TaTiRu₂ [P4/mmm] by r2SCAN+rVV10 -> formation enthalpy -0.61 eV atom⁻¹